Computed values

Task: estimate the PBEsol ΔSCF on r2SCAN geometries result for a vacancy of O next to interstitial H in monoclinic HfO2 (P21/c) (charge -1, on the O site with 4 Hf at 2.14 to 2.25 Å, atom: Hf with 1 H at 1.97 Å and 6 O at 2.07 to 2.28 Å, 2.0 Å from the defect) (remark: such values missed their lab check, which had only other elements; the frozen core may make Hf's shifts 10 to 20% too large).
Answer: Hf 4f core-level binding energy shift from the defect-free crystal -1.08 eV

Q: What does PBEsol ΔSCF on r2SCAN geometries give for a Hf atom (bonded to 6 O at 2.05 to 2.19 Å; 3.0 Å from the defect's centre; 2.9 Å into the amorphous HfO2 from the electrode's outer plane) at an N vacancy (in the electrode's outer plane) in a stack of TiN(001)/amorphous HfO2/TiN(001) with an excess of 5.2 O atoms nm⁻² (remark: atoms' shifts narrowly missed their lab check; one small model of the interface; the stack has a lower, rebuilt form; atoms move off their sites; the shift's zero is unsure by a few tenths of an eV; the frozen core made Hf's shifts 21% too large in test molecules)?
A: The shift in the hafnium 4f core-electron binding energy from its mean between 3 and 5.5 Å from the metal in defect-free amorphous HfO2 is 0.21 eV, the Hf 4f initial-state BE shift relative to the average for atoms between 3 and 5.5 Å from the metal in pristine amorphous HfO2 is 0.43 eV and the final-state binding-energy shift ΔE_final of Hf 4f w.r.t. the site average in pristine a-HfO2 at a distance of 3 to 5.5 Å from the metal is -0.22 eV.